Calculated properties

When H* + MoI2* → HI* + MoI* on Si-terminated Mo3Si(110) is calculated with r²SCAN+rVV10//rev-vdW-DF2 (remark: the same calculation in rev-vdW-DF2 missed its lab check; probably too high; only an estimate, as no saddle converged), the E_TS − E_IS, with the reactants adsorbed separately as the initial state is 1.85 eV.

We ran optB88-vdW//rev-vdW-DF2 on the reaction CH3C(O)CHCCHC* + O* → CH2C(O)CHCCHC* + OH* on the Ir(111) surface (remark: the same calculation in rev-vdW-DF2 missed its lab check; the barrier may be too low, as DFT didn't follow the whole path) and found that its E_TS − E_IS, with the reactants adsorbed separately as the initial state is 1.06 eV.